Relaxed structures from a DFT study of OH adsorbed on hydroxylated α-Al2O3(1-102), with 4.1 terminal OH and 4.1 bridging OH per nm²

They can include metastable forms and reference structures, such as a clean host or a free molecule. Learned potentials proposed many of the starting structures, and made any amorphous part.

A slab (Al60H21O101, net moment 1 μB), relaxed in r2SCAN+rVV10 with the first 65 atoms held:
182
Lattice="10.7983 0 0 0.6738 11.2722 0 0 0 30" pbc="T T F"
H 9.309 0.597 5
H 5.128 2.852 5.002
H 0.938 5.106 5
H 7.551 7.364 5.001
H 3.372 9.616 5.002
O 9.184 0.006 5.743
O 5 2.26 5.744
O 0.815 4.515 5.743
O 7.428 6.771 5.744
O 3.245 9.024 5.744
H 6.199 1.309 6.363
H 2.016 3.564 6.362
H 8.631 5.818 6.363
H 4.444 8.073 6.362
H 11.059 10.328 6.363
O 6.59 0.655 7.027
O 2.405 2.909 7.026
O 9.019 5.164 7.027
O 4.834 7.418 7.027
O 0.65 9.673 7.026
O 1.938 0.255 7.116
O 8.552 2.51 7.116
O 4.368 4.764 7.116
O 10.981 7.018 7.116
O 6.796 9.273 7.116
Al 8.48 0.653 7.254
Al 4.296 2.907 7.255
Al 10.91 5.162 7.255
Al 6.725 7.416 7.255
Al 2.541 9.671 7.255
Al 1.013 1.689 7.575
Al 7.627 3.944 7.575
Al 3.443 6.198 7.575
Al 10.056 8.452 7.575
Al 5.872 10.707 7.576
O 10.252 0.896 8.113
O 4.387 1.123 8.067
O 6.068 3.151 8.114
O 0.202 3.378 8.067
O 1.883 5.405 8.114
O 6.816 5.633 8.067
O 8.497 7.659 8.114
O 2.631 7.887 8.067
O 4.312 9.914 8.114
O 9.245 10.141 8.067
Al 2.867 0.288 8.807
Al 9.481 2.543 8.807
Al 5.297 4.797 8.807
Al 1.112 7.052 8.807
Al 7.726 9.306 8.807
Al 6.195 1.466 8.877
Al 2.01 3.721 8.877
Al 8.624 5.976 8.878
Al 4.439 8.23 8.877
Al 11.053 10.484 8.877
O 7.992 1.322 9.22
O 1.819 1.793 9.235
O 3.807 3.576 9.22
O 8.433 4.047 9.235
O 10.421 5.831 9.22
O 4.249 6.301 9.235
O 6.236 8.085 9.22
O 10.862 8.556 9.235
O 2.051 10.34 9.22
O 6.678 10.811 9.236
O 10.092 2.152 10.541
O 5.912 4.406 10.537
O 1.728 6.661 10.536
O 8.339 8.923 10.538
O 4.155 11.172 10.537
O 5.491 1.719 10.557
O 1.307 3.974 10.556
O 7.922 6.234 10.556
O 3.738 8.487 10.557
O 10.351 10.743 10.559
Al 8.589 0.926 10.909
Al 1.103 2.061 10.93
Al 4.403 3.18 10.899
Al 7.723 4.314 10.933
Al 11.014 5.429 10.9
Al 3.536 6.568 10.929
Al 6.838 7.696 10.904
Al 10.146 8.826 10.93
Al 2.646 9.941 10.901
Al 5.964 11.071 10.924
O 7.096 0.097 11.643
O 1.233 0.349 11.613
O 2.916 2.349 11.628
O 7.836 2.597 11.619
O 9.524 4.599 11.621
O 3.663 4.854 11.61
O 5.343 6.86 11.627
O 10.275 7.111 11.605
O 1.16 9.113 11.63
O 6.091 9.37 11.618
Al 3.034 0.639 12.306
Al 6.348 1.765 12.334
Al 9.655 2.886 12.319
Al 2.169 4.024 12.34
Al 5.471 5.149 12.306
Al 8.783 6.287 12.333
Al 1.282 7.397 12.304
Al 4.603 8.532 12.34
Al 7.9 9.657 12.34
Al 11.209 10.797 12.345
O 4.849 0.54 12.698
O 9.445 0.977 12.704
O 0.668 2.793 12.705
O 5.27 3.222 12.687
O 7.275 5.058 12.697
O 1.079 5.478 12.68
O 3.091 7.306 12.698
O 7.696 7.743 12.685
O 9.713 9.554 12.699
O 3.52 9.996 12.685
O 2.342 0.907 14.008
O 8.949 3.179 13.982
O 2.762 3.633 14.023
O 4.746 5.416 13.993
O 9.382 5.881 14.008
O 0.57 7.659 13.992
O 5.197 8.144 14.021
O 7.21 9.914 14.046
O 1.028 10.399 14.019
O 6.951 1.347 14.062
Al 5.452 0.108 14.392
Al 8.764 1.234 14.435
Al 1.273 2.41 14.445
Al 4.554 3.483 14.361
Al 7.909 4.681 14.421
Al 0.371 5.723 14.361
Al 3.703 6.914 14.422
Al 7.008 8.033 14.379
Al 10.307 9.147 14.423
Al 2.822 10.255 14.36
O 4.713 1.809 15.13
O 6.371 3.866 15.146
O 0.49 4.045 15.144
O 7.119 6.33 15.132
O 2.94 8.566 15.114
O 9.573 10.799 15.108
O 10.585 1.555 15.189
O 2.187 6.078 15.165
O 8.813 8.291 15.173
O 4.642 10.599 15.193
Al 5.564 5.534 15.641
Al 1.382 7.759 15.649
Al 3.152 1.027 15.67
Al 9.694 3.242 15.684
Al 8.138 9.929 15.922
Al 11.353 11.03 15.9
O 6.455 0.231 16.023
Al 6.556 2.169 15.96
Al 2.267 4.303 15.988
Al 8.892 6.552 15.99
Al 4.689 8.793 15.977
O 2.215 2.449 16.13
O 8.808 4.713 16.123
O 4.622 6.946 16.119
O 11.267 9.19 16.099
O 8.358 2.059 16.151
O 4.169 4.303 16.207
O 10.786 6.544 16.205
O 6.563 8.806 16.217
O 2.423 11.062 16.209
H 4.526 3.659 16.88
H 0.373 5.897 16.875
H 6.881 8.171 16.909
H 2.809 10.407 16.878
H 9.338 0.988 17.326
O 9.917 0.218 17.535
O 5.712 2.565 17.477
O 1.591 4.956 17.505
O 8.239 7.151 17.549
O 3.992 9.454 17.484
O 8.707 9.915 17.612
H 9.843 10.73 17.708
H 8.796 9.011 17.952
H 8.139 6.504 18.248
H 3.871 8.889 18.246
H 6.148 2.512 18.327
H 1.492 4.378 18.261

A slab (Al60H21O101, net moment 1 μB), relaxed in r2SCAN+rVV10 with the first 65 atoms held:
182
Lattice="10.7983 0 0 0.6738 11.2722 0 0 0 30" pbc="T T F"
H 9.309 0.597 5
H 5.128 2.852 5.002
H 0.938 5.106 5
H 7.551 7.364 5.001
H 3.372 9.616 5.002
O 9.184 0.006 5.743
O 5 2.26 5.744
O 0.815 4.515 5.743
O 7.428 6.771 5.744
O 3.245 9.024 5.744
H 6.199 1.309 6.363
H 2.016 3.564 6.362
H 8.631 5.818 6.363
H 4.444 8.073 6.362
H 11.059 10.328 6.363
O 6.59 0.655 7.027
O 2.405 2.909 7.026
O 9.019 5.164 7.027
O 4.834 7.418 7.027
O 0.65 9.673 7.026
O 1.938 0.255 7.116
O 8.552 2.51 7.116
O 4.368 4.764 7.116
O 10.981 7.018 7.116
O 6.796 9.273 7.116
Al 8.48 0.653 7.254
Al 4.296 2.907 7.255
Al 10.91 5.162 7.255
Al 6.725 7.416 7.255
Al 2.541 9.671 7.255
Al 1.013 1.689 7.575
Al 7.627 3.944 7.575
Al 3.443 6.198 7.575
Al 10.056 8.452 7.575
Al 5.872 10.707 7.576
O 10.252 0.896 8.113
O 4.387 1.123 8.067
O 6.068 3.151 8.114
O 0.202 3.378 8.067
O 1.883 5.405 8.114
O 6.816 5.633 8.067
O 8.497 7.659 8.114
O 2.631 7.887 8.067
O 4.312 9.914 8.114
O 9.245 10.141 8.067
Al 2.867 0.288 8.807
Al 9.481 2.543 8.807
Al 5.297 4.797 8.807
Al 1.112 7.052 8.807
Al 7.726 9.306 8.807
Al 6.195 1.466 8.877
Al 2.01 3.721 8.877
Al 8.624 5.976 8.878
Al 4.439 8.23 8.877
Al 11.053 10.484 8.877
O 7.992 1.322 9.22
O 1.819 1.793 9.235
O 3.807 3.576 9.22
O 8.433 4.047 9.235
O 10.421 5.831 9.22
O 4.249 6.301 9.235
O 6.236 8.085 9.22
O 10.862 8.556 9.235
O 2.051 10.34 9.22
O 6.678 10.811 9.236
O 10.092 2.151 10.541
O 5.911 4.406 10.537
O 1.728 6.661 10.536
O 8.339 8.924 10.537
O 4.155 11.171 10.537
O 5.49 1.719 10.557
O 1.308 3.974 10.556
O 7.921 6.235 10.555
O 3.737 8.486 10.557
O 10.352 10.742 10.559
Al 8.589 0.925 10.908
Al 1.104 2.061 10.931
Al 4.403 3.181 10.899
Al 7.722 4.314 10.932
Al 11.014 5.43 10.9
Al 3.535 6.568 10.929
Al 6.836 7.695 10.904
Al 10.148 8.826 10.929
Al 2.646 9.94 10.9
Al 5.963 11.071 10.924
O 7.095 0.097 11.643
O 1.233 0.349 11.613
O 2.915 2.349 11.628
O 7.836 2.596 11.618
O 9.524 4.598 11.618
O 3.662 4.854 11.61
O 5.342 6.86 11.627
O 10.276 7.112 11.604
O 1.16 9.113 11.632
O 6.09 9.37 11.617
Al 3.033 0.64 12.306
Al 6.346 1.765 12.332
Al 9.655 2.886 12.316
Al 2.168 4.026 12.34
Al 5.469 5.149 12.308
Al 8.783 6.288 12.331
Al 1.282 7.396 12.307
Al 4.603 8.53 12.341
Al 7.901 9.657 12.336
Al 11.21 10.795 12.345
O 4.848 0.541 12.698
O 9.446 0.974 12.703
O 0.668 2.794 12.704
O 5.269 3.222 12.688
O 7.274 5.058 12.694
O 1.078 5.479 12.682
O 3.09 7.305 12.701
O 7.696 7.744 12.682
O 9.715 9.557 12.699
O 3.521 9.995 12.685
O 2.343 0.906 14.009
O 8.948 3.174 13.979
O 2.762 3.633 14.022
O 4.745 5.416 13.996
O 9.381 5.879 13.998
O 0.57 7.66 13.998
O 5.196 8.145 14.022
O 7.211 9.916 14.039
O 1.032 10.398 14.023
O 6.953 1.35 14.063
Al 5.448 0.105 14.391
Al 8.766 1.234 14.43
Al 1.276 2.415 14.443
Al 4.555 3.487 14.363
Al 7.911 4.684 14.416
Al 0.363 5.726 14.364
Al 3.7 6.913 14.428
Al 7.007 8.034 14.377
Al 10.304 9.144 14.421
Al 2.831 10.249 14.362
O 4.713 1.81 15.135
O 6.373 3.865 15.143
O 0.489 4.047 15.145
O 7.119 6.33 15.128
O 2.937 8.566 15.123
O 9.575 10.799 15.119
O 10.588 1.555 15.182
O 2.177 6.08 15.173
O 8.819 8.3 15.164
O 4.64 10.597 15.193
Al 5.567 5.534 15.648
Al 3.151 1.028 15.669
Al 9.694 3.247 15.68
Al 1.375 7.76 15.658
Al 8.131 9.922 15.909
Al 11.365 11.031 15.88
O 6.452 0.227 16.011
Al 6.556 2.165 15.952
Al 2.266 4.304 15.996
Al 8.866 6.545 16.018
Al 4.703 8.786 15.984
O 2.214 2.449 16.13
O 8.802 4.709 16.108
O 4.617 6.942 16.118
O 11.262 9.197 16.108
O 8.366 2.053 16.155
O 4.171 4.3 16.208
O 10.767 6.554 16.224
O 6.574 8.795 16.218
O 2.426 11.063 16.213
H 4.538 3.646 16.869
H 0.358 5.902 16.886
H 6.956 8.108 16.869
H 2.815 10.405 16.878
H 9.318 1.025 17.242
O 9.925 0.285 17.515
O 5.723 2.548 17.483
O 1.586 4.959 17.508
O 8.093 7.103 17.523
O 4.008 9.455 17.491
O 8.681 9.909 17.631
H 9.909 10.825 17.734
H 8.579 7.787 17.998
H 3.866 8.871 18.237
H 6.237 2.767 18.261
H 1.485 4.389 18.27
H 8.001 10.157 18.262

A slab (Al60H21O101, net moment 1 μB), relaxed in r2SCAN+rVV10 with the first 65 atoms held:
182
Lattice="10.7983 0 0 0.6738 11.2722 0 0 0 30" pbc="T T F"
H 9.309 0.597 5
H 5.128 2.852 5.002
H 0.938 5.106 5
H 7.551 7.364 5.001
H 3.372 9.616 5.002
O 9.184 0.006 5.743
O 5 2.26 5.744
O 0.815 4.515 5.743
O 7.428 6.771 5.744
O 3.245 9.024 5.744
H 6.199 1.309 6.363
H 2.016 3.564 6.362
H 8.631 5.818 6.363
H 4.444 8.073 6.362
H 11.059 10.328 6.363
O 6.59 0.655 7.027
O 2.405 2.909 7.026
O 9.019 5.164 7.027
O 4.834 7.418 7.027
O 0.65 9.673 7.026
O 1.938 0.255 7.116
O 8.552 2.51 7.116
O 4.368 4.764 7.116
O 10.981 7.018 7.116
O 6.796 9.273 7.116
Al 8.48 0.653 7.254
Al 4.296 2.907 7.255
Al 10.91 5.162 7.255
Al 6.725 7.416 7.255
Al 2.541 9.671 7.255
Al 1.013 1.689 7.575
Al 7.627 3.944 7.575
Al 3.443 6.198 7.575
Al 10.056 8.452 7.575
Al 5.872 10.707 7.576
O 10.252 0.896 8.113
O 4.387 1.123 8.067
O 6.068 3.151 8.114
O 0.202 3.378 8.067
O 1.883 5.405 8.114
O 6.816 5.633 8.067
O 8.497 7.659 8.114
O 2.631 7.887 8.067
O 4.312 9.914 8.114
O 9.245 10.141 8.067
Al 2.867 0.288 8.807
Al 9.481 2.543 8.807
Al 5.297 4.797 8.807
Al 1.112 7.052 8.807
Al 7.726 9.306 8.807
Al 6.195 1.466 8.877
Al 2.01 3.721 8.877
Al 8.624 5.976 8.878
Al 4.439 8.23 8.877
Al 11.053 10.484 8.877
O 7.992 1.322 9.22
O 1.819 1.793 9.235
O 3.807 3.576 9.22
O 8.433 4.047 9.235
O 10.421 5.831 9.22
O 4.249 6.301 9.235
O 6.236 8.085 9.22
O 10.862 8.556 9.235
O 2.051 10.34 9.22
O 6.678 10.811 9.236
O 10.095 2.155 10.536
O 5.907 4.409 10.536
O 1.728 6.663 10.538
O 8.34 8.918 10.537
O 4.156 11.172 10.538
O 5.492 1.72 10.558
O 1.308 3.977 10.557
O 7.922 6.232 10.555
O 3.737 8.484 10.558
O 10.351 10.739 10.557
Al 8.585 0.923 10.9
Al 1.107 2.062 10.929
Al 4.406 3.183 10.904
Al 7.712 4.316 10.927
Al 11.018 5.434 10.901
Al 3.538 6.568 10.932
Al 6.83 7.686 10.901
Al 10.149 8.821 10.93
Al 2.65 9.942 10.9
Al 5.964 11.076 10.93
O 7.096 0.094 11.632
O 1.232 0.349 11.61
O 2.911 2.349 11.629
O 7.844 2.603 11.611
O 9.527 4.606 11.631
O 3.661 4.859 11.618
O 5.343 6.856 11.634
O 10.275 7.111 11.613
O 1.159 9.111 11.63
O 6.088 9.365 11.612
Al 3.038 0.638 12.309
Al 6.35 1.775 12.34
Al 9.652 2.894 12.303
Al 2.174 4.026 12.343
Al 5.46 5.149 12.335
Al 8.786 6.279 12.339
Al 1.293 7.399 12.311
Al 4.595 8.53 12.345
Al 7.896 9.652 12.309
Al 11.216 10.787 12.335
O 4.846 0.545 12.71
O 9.452 0.973 12.677
O 0.66 2.796 12.703
O 5.258 3.227 12.681
O 7.277 5.053 12.69
O 1.081 5.482 12.682
O 3.098 7.299 12.712
O 7.697 7.737 12.682
O 9.706 9.561 12.703
O 3.51 9.993 12.683
O 2.328 0.904 14.004
O 6.956 1.366 14.021
O 8.934 3.16 14
O 2.764 3.632 14.025
O 4.781 5.406 14.046
O 9.377 5.876 14.034
O 0.567 7.666 14
O 5.195 8.142 14.022
O 7.179 9.919 14.002
O 1.012 10.396 14.02
Al 8.759 1.22 14.35
Al 5.449 0.139 14.434
Al 1.278 2.403 14.427
Al 4.579 3.52 14.38
Al 7.853 4.656 14.408
Al 0.383 5.742 14.358
Al 6.979 7.98 14.358
Al 10.322 9.17 14.43
Al 2.81 10.245 14.362
Al 3.74 6.888 14.455
O 6.377 3.777 15.113
O 0.491 4.057 15.122
O 7.13 6.306 15.112
O 2.934 8.567 15.126
O 9.549 10.816 15.124
O 10.552 1.57 15.164
O 4.693 1.809 15.16
O 2.181 6.081 15.175
O 8.802 8.34 15.169
O 4.612 10.592 15.176
Al 9.741 3.255 15.649
Al 3.126 1.01 15.669
Al 1.383 7.769 15.656
Al 7.988 10.021 15.656
Al 6.484 2.034 15.909
Al 5.611 5.507 15.872
Al 8.891 6.563 15.942
Al 2.252 4.298 15.971
Al 4.694 8.806 15.992
Al 11.324 11.056 15.979
O 6.397 0.189 16.118
O 2.187 2.439 16.121
O 4.623 6.967 16.136
O 11.248 9.2 16.121
O 8.361 2.04 16.218
O 4.125 4.292 16.208
O 8.789 4.678 16.153
O 10.772 6.547 16.204
O 6.593 8.81 16.212
O 2.41 11.06 16.214
H 8.756 1.37 16.867
H 4.442 3.686 16.913
H 0.358 5.896 16.873
H 6.971 8.158 16.876
H 2.804 10.406 16.88
H 7.36 4.707 17.193
O 9.939 0.432 17.49
O 5.84 2.722 17.483
O 1.55 4.933 17.492
O 6.462 5.021 17.497
O 8.192 7.182 17.479
O 3.997 9.47 17.5
H 1.43 4.336 18.23
H 3.869 8.878 18.242
H 10.482 11.104 18.224
H 6.229 2.56 18.345
H 8.068 6.63 18.252

A slab (Al60H21O101, net moment 1 μB), relaxed in r2SCAN+rVV10 with the first 65 atoms held:
182
Lattice="10.7983 0 0 0.6738 11.2722 0 0 0 30" pbc="T T F"
H 9.309 0.597 5
H 5.128 2.852 5.002
H 0.938 5.106 5
H 7.551 7.364 5.001
H 3.372 9.616 5.002
O 9.184 0.006 5.743
O 5 2.26 5.744
O 0.815 4.515 5.743
O 7.428 6.771 5.744
O 3.245 9.024 5.744
H 6.199 1.309 6.363
H 2.016 3.564 6.362
H 8.631 5.818 6.363
H 4.444 8.073 6.362
H 11.059 10.328 6.363
O 6.59 0.655 7.027
O 2.405 2.909 7.026
O 9.019 5.164 7.027
O 4.834 7.418 7.027
O 0.65 9.673 7.026
O 1.938 0.255 7.116
O 8.552 2.51 7.116
O 4.368 4.764 7.116
O 10.981 7.018 7.116
O 6.796 9.273 7.116
Al 8.48 0.653 7.254
Al 4.296 2.907 7.255
Al 10.91 5.162 7.255
Al 6.725 7.416 7.255
Al 2.541 9.671 7.255
Al 1.013 1.689 7.575
Al 7.627 3.944 7.575
Al 3.443 6.198 7.575
Al 10.056 8.452 7.575
Al 5.872 10.707 7.576
O 10.252 0.896 8.113
O 4.387 1.123 8.067
O 6.068 3.151 8.114
O 0.202 3.378 8.067
O 1.883 5.405 8.114
O 6.816 5.633 8.067
O 8.497 7.659 8.114
O 2.631 7.887 8.067
O 4.312 9.914 8.114
O 9.245 10.141 8.067
Al 2.867 0.288 8.807
Al 9.481 2.543 8.807
Al 5.297 4.797 8.807
Al 1.112 7.052 8.807
Al 7.726 9.306 8.807
Al 6.195 1.466 8.877
Al 2.01 3.721 8.877
Al 8.624 5.976 8.878
Al 4.439 8.23 8.877
Al 11.053 10.484 8.877
O 7.992 1.322 9.22
O 1.819 1.793 9.235
O 3.807 3.576 9.22
O 8.433 4.047 9.235
O 10.421 5.831 9.22
O 4.249 6.301 9.235
O 6.236 8.085 9.22
O 10.862 8.556 9.235
O 2.051 10.34 9.22
O 6.678 10.811 9.236
O 10.096 2.154 10.537
O 5.908 4.406 10.541
O 1.727 6.661 10.537
O 8.341 8.915 10.535
O 4.154 11.178 10.538
O 5.493 1.725 10.559
O 1.306 3.974 10.557
O 7.921 6.228 10.556
O 3.737 8.489 10.555
O 10.352 10.742 10.557
Al 8.586 0.923 10.9
Al 1.106 2.053 10.924
Al 4.404 3.18 10.908
Al 7.717 4.315 10.93
Al 11.017 5.435 10.899
Al 3.538 6.569 10.932
Al 6.829 7.684 10.9
Al 10.149 8.823 10.929
Al 2.653 9.95 10.904
Al 5.962 11.08 10.93
O 7.1 0.095 11.63
O 1.233 0.352 11.618
O 2.911 2.351 11.643
O 7.846 2.603 11.613
O 9.53 4.603 11.628
O 3.652 4.851 11.619
O 5.34 6.853 11.621
O 10.276 7.109 11.61
O 1.158 9.114 11.627
O 6.091 9.365 11.604
Al 3.042 0.64 12.34
Al 6.35 1.779 12.345
Al 9.648 2.893 12.305
Al 2.163 4.019 12.333
Al 5.47 5.14 12.319
Al 8.783 6.278 12.339
Al 1.286 7.403 12.306
Al 4.599 8.542 12.333
Al 7.895 9.651 12.304
Al 11.217 10.787 12.34
O 4.855 0.536 12.699
O 9.46 0.978 12.685
O 0.664 2.794 12.697
O 5.261 3.231 12.704
O 7.282 5.047 12.705
O 1.085 5.477 12.686
O 3.091 7.313 12.697
O 7.693 7.732 12.68
O 9.705 9.56 12.698
O 3.512 9.998 12.685
O 2.353 0.897 14.046
O 6.968 1.381 14.019
O 8.956 3.161 14.008
O 4.765 5.434 13.981
O 9.376 5.887 14.022
O 0.562 7.67 13.993
O 5.197 8.136 14.008
O 7.184 9.914 13.992
O 1.012 10.399 14.022
O 2.767 3.602 14.062
Al 5.448 0.129 14.422
Al 8.762 1.237 14.36
Al 1.268 2.363 14.392
Al 4.579 3.489 14.434
Al 7.887 4.665 14.445
Al 0.37 5.737 14.36
Al 3.724 6.936 14.42
Al 6.985 7.978 14.361
Al 10.317 9.168 14.422
Al 2.823 10.287 14.379
O 4.715 1.781 15.108
O 0.528 4.063 15.129
O 2.187 6.12 15.146
O 7.104 6.299 15.143
O 2.935 8.584 15.132
O 9.554 10.821 15.114
O 10.582 1.582 15.193
O 6.401 3.81 15.189
O 8.801 8.332 15.165
O 4.629 10.545 15.173
Al 1.379 7.788 15.641
Al 7.995 10.013 15.649
Al 9.766 3.281 15.67
Al 5.509 5.497 15.683
Al 3.279 0.912 15.921
Al 6.494 2.011 15.899
O 2.271 2.486 16.024
Al 2.372 4.424 15.96
Al 8.881 6.557 15.987
Al 4.708 8.806 15.99
Al 11.302 11.048 15.977
O 6.408 0.172 16.099
O 8.829 4.703 16.13
O 4.623 6.967 16.122
O 11.236 9.2 16.119
O 8.363 2.044 16.209
O 4.174 4.313 16.15
O 10.783 6.558 16.207
O 6.603 8.798 16.204
O 2.378 11.061 16.218
H 8.749 1.389 16.878
H 11.139 5.914 16.879
H 6.988 8.151 16.874
H 2.696 10.425 16.91
H 5.157 3.244 17.328
O 9.931 0.435 17.484
O 5.733 2.472 17.535
O 1.528 4.821 17.477
O 8.204 7.211 17.504
O 4.057 9.405 17.549
O 3.851 0.896 17.611
H 4.985 1.713 17.708
H 4.616 11.264 17.949
H 3.96 8.759 18.25
H 10.481 11.14 18.245
H 1.96 4.761 18.329
H 8.104 6.632 18.259

A slab (Al60H20O100), relaxed in r2SCAN+rVV10 with the first 65 atoms held:
180
Lattice="10.7983 0 0 0.6738 11.2722 0 0 0 30" pbc="T T F"
H 9.309 0.597 5
H 5.128 2.852 5.002
H 0.938 5.106 5
H 7.551 7.364 5.001
H 3.372 9.616 5.002
O 9.184 0.006 5.743
O 5 2.26 5.744
O 0.815 4.515 5.743
O 7.428 6.771 5.744
O 3.245 9.024 5.744
H 6.199 1.309 6.363
H 2.016 3.564 6.362
H 8.631 5.818 6.363
H 4.444 8.073 6.362
H 11.059 10.328 6.363
O 6.59 0.655 7.027
O 2.405 2.909 7.026
O 9.019 5.164 7.027
O 4.834 7.418 7.027
O 0.65 9.673 7.026
O 1.938 0.255 7.116
O 8.552 2.51 7.116
O 4.368 4.764 7.116
O 10.981 7.018 7.116
O 6.796 9.273 7.116
Al 8.48 0.653 7.254
Al 4.296 2.907 7.255
Al 10.91 5.162 7.255
Al 6.725 7.416 7.255
Al 2.541 9.671 7.255
Al 1.013 1.689 7.575
Al 7.627 3.944 7.575
Al 3.443 6.198 7.575
Al 10.056 8.452 7.575
Al 5.872 10.707 7.576
O 10.252 0.896 8.113
O 4.387 1.123 8.067
O 6.068 3.151 8.114
O 0.202 3.378 8.067
O 1.883 5.405 8.114
O 6.816 5.633 8.067
O 8.497 7.659 8.114
O 2.631 7.887 8.067
O 4.312 9.914 8.114
O 9.245 10.141 8.067
Al 2.867 0.288 8.807
Al 9.481 2.543 8.807
Al 5.297 4.797 8.807
Al 1.112 7.052 8.807
Al 7.726 9.306 8.807
Al 6.195 1.466 8.877
Al 2.01 3.721 8.877
Al 8.624 5.976 8.878
Al 4.439 8.23 8.877
Al 11.053 10.484 8.877
O 7.992 1.322 9.22
O 1.819 1.793 9.235
O 3.807 3.576 9.22
O 8.433 4.047 9.235
O 10.421 5.831 9.22
O 4.249 6.301 9.235
O 6.236 8.085 9.22
O 10.862 8.556 9.235
O 2.051 10.34 9.22
O 6.678 10.811 9.236
O 10.097 2.152 10.539
O 5.911 4.408 10.537
O 1.726 6.662 10.538
O 8.341 8.917 10.537
O 4.155 11.172 10.537
O 5.492 1.722 10.557
O 1.309 3.977 10.557
O 7.922 6.231 10.557
O 3.736 8.484 10.557
O 10.351 10.74 10.56
Al 8.587 0.927 10.904
Al 1.107 2.062 10.931
Al 4.404 3.18 10.901
Al 7.72 4.313 10.93
Al 11.017 5.431 10.9
Al 3.534 6.567 10.929
Al 6.832 7.686 10.9
Al 10.15 8.823 10.93
Al 2.647 9.943 10.901
Al 5.964 11.078 10.931
O 7.097 0.092 11.626
O 1.233 0.348 11.615
O 2.914 2.35 11.63
O 7.845 2.602 11.608
O 9.527 4.603 11.627
O 3.661 4.857 11.612
O 5.341 6.856 11.63
O 10.276 7.112 11.612
O 1.158 9.114 11.636
O 6.09 9.364 11.608
Al 3.042 0.64 12.309
Al 6.356 1.772 12.338
Al 9.655 2.889 12.313
Al 2.173 4.025 12.345
Al 5.467 5.143 12.313
Al 8.785 6.279 12.339
Al 1.283 7.397 12.311
Al 4.601 8.531 12.336
Al 7.895 9.656 12.307
Al 11.21 10.796 12.342
O 4.847 0.542 12.704
O 9.447 0.975 12.696
O 0.668 2.798 12.704
O 5.266 3.228 12.685
O 7.277 5.054 12.703
O 1.081 5.482 12.688
O 3.09 7.305 12.705
O 7.695 7.738 12.682
O 9.706 9.558 12.704
O 3.516 9.99 12.679
O 2.332 0.902 14.007
O 6.947 1.371 14.013
O 8.95 3.174 13.989
O 2.77 3.629 14.029
O 4.752 5.413 14.005
O 9.381 5.892 14.022
O 0.568 7.668 14.006
O 5.191 8.139 14.02
O 7.178 9.922 13.999
O 1.026 10.394 14.029
Al 5.467 0.172 14.444
Al 8.732 1.25 14.395
Al 1.28 2.413 14.438
Al 4.576 3.473 14.374
Al 7.891 4.66 14.433
Al 0.375 5.726 14.369
Al 3.705 6.911 14.434
Al 6.984 7.99 14.357
Al 10.301 9.145 14.425
Al 2.84 10.244 14.355
O 4.697 1.796 15.138
O 0.496 4.046 15.144
O 7.117 6.314 15.126
O 2.934 8.565 15.129
O 9.558 10.802 15.118
O 10.586 1.554 15.159
O 6.374 3.833 15.173
O 2.183 6.081 15.177
O 8.795 8.332 15.173
O 4.616 10.588 15.18
Al 7.984 10.021 15.646
Al 3.14 1.013 15.667
Al 9.708 3.246 15.678
Al 5.562 5.513 15.662
Al 1.375 7.77 15.664
Al 11.358 11.045 15.853
Al 6.551 2.048 16.016
Al 2.279 4.296 15.992
Al 8.885 6.551 15.984
Al 4.707 8.802 15.988
O 6.404 0.181 16.129
O 2.21 2.441 16.134
O 8.813 4.707 16.125
O 4.634 6.948 16.124
O 11.247 9.212 16.128
O 8.396 2.016 16.181
O 4.173 4.293 16.219
O 10.78 6.556 16.218
O 6.595 8.804 16.21
O 2.409 11.065 16.227
H 4.571 3.636 16.876
H 0.368 5.902 16.881
H 6.988 8.15 16.872
H 2.796 10.4 16.881
H 9.117 1.113 17.036
O 9.892 0.469 17.435
O 5.792 2.694 17.505
O 1.585 4.952 17.505
O 8.192 7.209 17.5
O 3.999 9.445 17.501
H 10.202 11.115 18.068
H 5.651 2.093 18.236
H 8.046 6.604 18.228
H 3.866 8.841 18.232
H 1.468 4.364 18.251
